| crystal | symmetry | system | method | remark | result |
|---|---|---|---|---|---|
| Si | Fd-3m | Si recoil, E_PKA = 20.6 eV, one run, T = 0 K, 144 atoms, CN = 4 (Si), initial velocity along [0.78 0.26 1], 25° off the PKA→bonded neighbor vector, impact parameter b = 0.9 Å to Si 3.7 Å ahead | r²SCAN | not checked against measurements | potential energy over the perfect crystal's (at the trajectory's highest frame) 17.99 eV |
| SiO2 | - | O recoil, α-quartz structure, PKA coordinated by 2 Si, 180-atom supercell, T = 0 K, recoil directed away from a bonded neighbor ~3° off that bond axis, 43° from the direction to a bonded atom and 109° from the c axis, impact parameter 1.1 Å to the Si atom 1.2 Å ahead, single trajectory at a PKA energy of 18.8 eV | HSE06 on r2SCAN geometries | not checked against measurements | potential energy over the perfect crystal's (at the trajectory's highest frame) 16.29 eV |
| Si3N4 | - | N recoil, one simulation in a 182-atom β-Si3N4 cell at 0 K, 56.3 eV transferred to an atom outside the threefold axes with 3 bonds to Si, momentum directed along [-0.03 -0.1 0.13 1], 60° from the direction of a bonded neighbour, Si atom at forward distance 3.4 Å and lateral offset 0.3 Å | r2SCAN molecular dynamics | - | potential energy over the perfect crystal's (at 293.67 fs) 21.63 eV |
| MgO | Fm-3m | O recoil, individual trajectory, 184-atom cell, T = 0 K, struck atom bound to 6 Mg atoms and given 67.5 eV of kinetic energy, directed about 3° from [111] and 53° from the direction of a bonding partner, Mg atom 3.6 Å forward along the recoil axis at a lateral offset of 0.2 Å | r2SCAN molecular dynamics | - | potential energy over the perfect crystal's (at 28.15 fs) 38.88 eV; potential energy over the perfect crystal's (at 41.48 fs) 42.52 eV; potential energy over the perfect crystal's (at 63.78 fs) 46.34 eV; potential energy over the perfect crystal's (at 93.21 fs) 39.37 eV; potential energy over the perfect crystal's (at 138.66 fs) 26.78 eV; potential energy over the perfect crystal's (at 208.02 fs) 26.69 eV |
| C | Fd-3m | C recoil, E_PKA = 39.1 eV, one run, T = 0 K, 184 atoms, CN = 4 (C), initial velocity along [-1 -0.52 -0.09], 43° off the PKA→bonded neighbor vector, impact parameter b = 0.8 Å to C 2.4 Å ahead | PBEsol on r2SCAN geometries | not checked against measurements | potential energy over the perfect crystal's (at the trajectory's highest frame) 31.84 eV |
| AlN | P63mc | recoiling N atom, wurtzite structure, bonded to 4 Al, 192-atom cell at 0 K, kicked along [-0.79 -0.21 1 -0.34], 40° from pointing at a bonded neighbour, on a line that passes 1.2 Å from the Al atom 1.5 Å ahead, one trajectory after a recoil of 29.7 eV | HSE06 on r2SCAN geometries | not checked against measurements | potential energy over the perfect crystal's (at the trajectory's highest frame) 23.49 eV |
| HfO2 | - | recoiling O atom, monoclinic baddeleyite structure, axes a < b < c, β = 99°, bonded to 4 Hf, 192-atom cell at 0 K, kicked along [0.17 -1 0.28], 30° from pointing at a bonded neighbour, on a line that passes 1.1 Å from the Hf atom 1.9 Å ahead, one trajectory after a recoil of 35.7 eV | r2SCAN molecular dynamics | - | potential energy over the perfect crystal's (at 27.34 fs) 21.34 eV; potential energy over the perfect crystal's (at 41.64 fs) 20.14 eV; potential energy over the perfect crystal's (at 61.53 fs) 21.39 eV; potential energy over the perfect crystal's (at 93.53 fs) 24.08 eV; potential energy over the perfect crystal's (at 139.62 fs) 19.47 eV; potential energy over the perfect crystal's (at 208.91 fs) 18.54 eV |
| Si2N2O | - | O recoil, single 13.1 eV recoil event, 200-atom sinoite supercell with a > b > c at 0 K, struck atom 2-fold coordinated by Si, momentum along [0.31 -1 -0.4], at 80° to the direction of a bonded atom, initial line of flight passing 0.8 Å from the N atom 4.1 Å ahead | r2SCAN molecular dynamics | - | potential energy over the perfect crystal's (at 2.68 fs) 0.77 eV; potential energy over the perfect crystal's (at 4.48 fs) 1.75 eV; potential energy over the perfect crystal's (at 6.31 fs) 2.93 eV; potential energy over the perfect crystal's (at 8.21 fs) 4.26 eV; potential energy over the perfect crystal's (at 12.38 fs) 6.81 eV; potential energy over the perfect crystal's (at 18.82 fs) 9.05 eV |
| Al2O3 | - | O recoil, corundum phase, 190 atoms, 0 K, one run, recoil atom 4-fold coordinated by Al, initial kinetic energy 56.3 eV, directed at ≈3° to [10-10] and 39° to the vector toward a coordinating atom, along a line passing 0.2 Å from the O atom 2.9 Å in front | r2SCAN molecular dynamics | - | potential energy over the perfect crystal's (at 312.95 fs) 20.68 eV |
| SiGe | F-43m | recoiling Ge atom, bonded to 4 Si, 144-atom cell at 0 K, kicked along [0.17 -1 0.01], 48° from pointing at a bonded neighbour, on a line that passes 1.6 Å from the Si atom 4.3 Å ahead, one trajectory after a recoil of 18.8 eV | r2SCAN molecular dynamics | - | potential energy over the perfect crystal's (at 58.5 fs) 10.44 eV; potential energy over the perfect crystal's (at 89.19 fs) 12.84 eV; potential energy over the perfect crystal's (at 132.49 fs) 14.77 eV; potential energy over the perfect crystal's (at 196.61 fs) 13.28 eV; potential energy over the perfect crystal's (at 299.43 fs) 11.73 eV; potential energy over the perfect crystal's (at 445.98 fs) 11.93 eV |
| Ge | Fd-3m | Ge recoil, E_PKA = 17.2 eV, one run, T = 0 K, 144 atoms, CN = 4 (Ge), initial velocity along [-1 -0.52 -0.09], 43° off the PKA→bonded neighbor vector, impact parameter b = 1.2 Å to Ge 3.8 Å ahead | r2SCAN molecular dynamics | - | potential energy over the perfect crystal's (at 62.21 fs) 10.76 eV; potential energy over the perfect crystal's (at 87.85 fs) 10.14 eV; potential energy over the perfect crystal's (at 131.15 fs) 13.78 eV; potential energy over the perfect crystal's (at 198.65 fs) 14.27 eV; potential energy over the perfect crystal's (at 301.12 fs) 11.79 eV; potential energy over the perfect crystal's (at 447.12 fs) 11.49 eV |
| SiC | F-43m | C recoil, 184-atom simulation box at 0 K, one trajectory at recoil energy 24.8 eV, 4 bonded Si neighbours, knock-on direction tilted approx. 3° from [110] and 33° from the direction towards one of them, C atom 3.1 Å forward along the recoil axis and 0.2 Å off it | PBEsol on r2SCAN geometries | not checked against measurements | potential energy over the perfect crystal's (at the trajectory's highest frame) 19.08 eV |